r2SCAN predicts that Fe$_{5}$Rh$_{6}$Zn (space group Immm, orthorhombic) has a shear modulus μ of 98.3 GPa, an E of 255 GPa, a Poisson coefficient of 0.30, a theoretical density of 9.94 g/cm3, a K of 212 GPa and a Ranganathan–Ostoja-Starzewski anisotropy index of 0.27.
r2SCAN gives Ta$_{6}$Co$_{7}$ μ phase a logarithmic volume derivative of the magnetic moment of 4.23 and a K of 242 GPa.
HSE06 gives Li$_{2}$YReN$_{4}$ (space group C2, monoclinic) a calculated E$_{gap}$ of 3.36 eV.
r2SCAN gives Sr2MgZn7 (space group P-4m2) a shear modulus μ of 22.9 GPa, an E of 59.8 GPa, a Poisson coefficient of 0.30, a theoretical density of 5.22 g/cm3, a K of 50.6 GPa and a Ranganathan–Ostoja-Starzewski anisotropy index of 0.44.
r2SCAN gives Rh$_{2}$Cu (space group P$\bar{3}$m1, trigonal) a Bader volume averaged over Rh sites of 14.1 Å3 and a Bader volume averaged over Cu sites of 11.2 Å3.
r²SCAN+rVV10 predicts that C$_{14}$H$_{12}$N$_{2}$O$_{4}$SZn (space group P$\bar{1}$, triclinic) has an electron effective mass along a direction 4° from [110] of 2.4 m0 and an electron effective mass along a direction 3° from [1$\bar{1}$0] of 4.1 m0.
r2SCAN predicts that Cs2RbK3F6 (space group C2/m) has an E$_{form}$ of -2.87 eV/atom.
r2SCAN predicts that Ca$_{3}$Pt$_{2}$Zn$_{3}$ (space group Pnma, orthorhombic) has a plasma energy ħω_p of 2.31 eV, a Fermi-surface rms average of v$_{F}$ of 3.43 ×10⁵ m/s, a ρ$_{0}$ × λ of 33.8 ×10⁻¹⁶ Ω m², a minimum plasma frequency of 1.97 eV, a maximum Drude plasma frequency of 2.49 eV and a ρλ along the most favorable axis of 29.5 ×10⁻¹⁶ Ω m².
r2SCAN gives Pt$_{2}$SnSb$_{3}$ (space group Pm, monoclinic) an E$_{form}$ of -0.52 eV/atom.
r2SCAN gives Hf$_{9}$Ni$_{11}$ (space group I4/m, tetragonal) (remark: elastically unstable) a second-order elastic constant C$_{11}$ of 216 GPa, a second-order elastic constant C$_{12}$ of 147 GPa, a second-order elastic constant C$_{13}$ of 125 GPa, a second-order elastic constant C$_{33}$ of 241 GPa, a second-order elastic constant C$_{44}$ of 30.0 GPa and a second-order elastic constant C$_{66}$ of 16.6 GPa.
r²SCAN+rVV10 gives BaCaCuSb2 (space group Cmc21) a principal EFG component V$_{zz}$ at the Ba site of 6.66 ×10²¹ V/m², an asymmetry parameter of the electric field gradient at Ba of 0.71, an absolute value of the nuclear quadrupole coupling constant of barium of 38.0 MHz, a highest-frequency Ba NQR line of 20.5 MHz, a principal EFG component V$_{zz}$ at the Ca site of -0.81 ×10²¹ V/m² and an asymmetry parameter of the electric field gradient at Ca of 0.94.
r2SCAN gives Lu(OH)Se (space group P2$_{1}$/m, monoclinic) a bulk modulus K of 72 GPa.
r²SCAN+rVV10 shifted to the HSE06 gap predicts that Ca$_{4}$Bi$_{2}$O (space group P2$_{1}$/m, monoclinic) has a RI (long-wavelength limit) of 3.17, a high-frequency relative permittivity of 10.1, a refractive index n (λ = 589 nm) of 3.85, a birefringence in the long-wavelength limit of 0.220, a double refraction for 589 nm light of 0.366 and an optical absorption edge at 1 μm⁻¹ (direct transitions only) of 0.82 eV.
r2SCAN predicts that CaCoIrGe2 (space group I-4m2) has a plasma energy ħω_p of 3.72 eV, a Fermi-surface rms average of v$_{F}$ of 5.44 ×10⁵ m/s, a ρ$_{0}$ × λ of 19.9 ×10⁻¹⁶ Ω m², a minimum plasma frequency of 3.31 eV, a maximum Drude plasma frequency of 4.44 eV and a ρλ along the most favorable axis of 15.1 ×10⁻¹⁶ Ω m².
r²SCAN shifted to the HSE06 gap predicts that GaZr$_{2}$(PO$_{4}$)$_{3}$ (space group R$\bar{3}$c, rhombohedral) has an ordinary refractive index at 589 nm of 1.76 and a refractive index n in the crystallographic c direction at λ = 589 nm of 1.80.
r2SCAN predicts that TaCr (space group P6$_{3}$/mmc, hexagonal) has a Fermi-level density of states g(E$_{F}$) in the presence of SOC of 0.62 per eV per atom and a cohesive energy with SOC of 5.41 eV/atom.